rev-vdW-DF2 run on splitting of chemisorbed HF into fluorine and hydrogen adatoms on Ir(211) pre-covered by fluorine at 14.6 atoms/nm², 1.09 nm² surface supercell (remark: this method missed its lab check on clean surfaces' barriers; an adsorbed state may be short-lived; the layer has a lower arrangement that the search missed; the layer rearranges into a higher form than its reference, and a lower one may exist; only an estimate, as no saddle converged) finished: activation energy from the adsorbed reactant = 1.52 eV